compound	case	functional	remark	lg(r_net / s⁻¹) per site, competing pathways excluded, T = 150 °C	lg(r_net / s⁻¹) per site, competing pathways excluded, T = 250 °C	lg(r_net / s⁻¹) per site, competing pathways excluded, T = 350 °C
clean W(110)	reaction Ta(NMe2)5 → Ta(NMe2)4* + NMe2* (Ta(NMe2)5 = pentakis(dimethylamido)tantalum) at a full inhibitor layer of butanethiol (bound by BuSH → C4H9* + S* + ½ H2; 2.7 per nm²), less one molecule per cell,, 1.48 nm² surface unit cell, gas-phase pressure of 10 Pa	transition-state theory on rev-vdW-DF2//r2SCAN+rVV10	not checked against measurements; a product has no bond to the surface, and might desorb; from a constrained structure, not a true saddle; the inhibitors move aside, over an unknown barrier; the product can fall back, so it assumes a further step that takes 1 s; with estimated vibrations	-10.8	-12.2	-13.1